Computed values

compound & symmetry & method & result \\
\hline
La4InSb2 & I-42d & r2SCAN+rVV10 & electrons per atom (filled shells, La 5d) 2.1; band centre from the Fermi level (filled shells, La 5d) -1.91 eV; electrons per atom (filled shells, La 4f) 0.1; band centre from the Fermi level (filled shells, La 4f) -1.47 eV; electrons per atom (filled shells, In 5s) 1.2; band centre from the Fermi level (filled shells, In 5s) -5.25 eV \\
LaCoAsO6 & C2 & r2SCAN+U & electrons per atom (filled shells, As 4s) 0.6; band centre from the valence band top (filled shells, As 4s) -8.97 eV; electrons per atom (filled shells, As 4p) 1.1; band centre from the valence band top (filled shells, As 4p) -5.30 eV; electrons per atom (filled shells, O 2p) 4.8; band centre from the valence band top (filled shells, O 2p) -2.65 eV \\
RuPdCuGe & F-43m & r2SCAN & electrons per atom (filled shells, Ru 4d) 7.6; band centre from the Fermi level (filled shells, Ru 4d) -2.26 eV; electrons per atom (filled shells, Pd 4d) 9.3; band centre from the Fermi level (filled shells, Pd 4d) -3.82 eV; electrons per atom (filled shells, Cu 3d) 9.7; band centre from the Fermi level (filled shells, Cu 3d) -2.72 eV \\
Nd$_3$InC & Pm$\bar{3}$m & r2SCAN & electrons per atom (filled shells, C 2p) 3.2; band centre from the Fermi level (filled shells, C 2p) -1.72 eV \\